First-principles data

According to PET-OMat-S (machine-learned potential), CoNiAg [I4mm] has a formation enthalpy of 0.23 eV per atom.
At the WC level, AuBiS2 [R-3m] shows a formation enthalpy of -0.17 eV per atom.
According to PET-OMat-S (machine-learned potential), Li$_4$IClBr$_2$ [I-4] has a formation enthalpy of -1.66 eV per atom.
At the PET-OMat-S (machine-learned potential) level, Ag$_5$Al$_3$ [P4/mmm] (remark: doubtful: it relaxed to a cell whose proportions differ from the given one's by over 8%) shows a formation enthalpy of -0.05 eV per atom.
At the r²SCAN+D3(BJ)-ATM+SOC level, LaAg$_4$Ga$_2$ [I4/mmm] shows a formation enthalpy of -0.20 eV per atom.
According to PET-MAD-S 1.6+D3(BJ) (machine-learned potential), BaSiCl$_5$F [I4mm] has a formation enthalpy of -2.09 eV per atom.
According to BLYP, MgHfIrAl [F-43m] (remark: doubtful: it includes the strain energy of another functional's geometry) has a formation enthalpy of -0.68 eV per atom.
At the SevenNet-0 (machine-learned potential) level, BaAu$_2$Ga$_2$ [I4/mmm] shows a formation enthalpy of -0.61 eV per atom.
At the MACE-MPA-0 (machine-learned potential) level, Tl$_4$SbPBi$_2$ [I-4] shows a formation enthalpy of 0.20 eV per atom.
According to r²SCAN+D3(BJ), Mg$_7$HgO$_8$ [Cmmm] (remark: doubtful: it includes the strain energy of another functional's geometry) has a formation enthalpy of -2.65 eV per atom.
According to SevenNet-l3i5 (machine-learned potential), Al$_2$Ga$_3$P$_4$Sb [R3m] has a formation enthalpy of -0.41 eV per atom.
At the LDA level, KNaLiSb [R3m] shows a formation enthalpy of -0.52 eV per atom.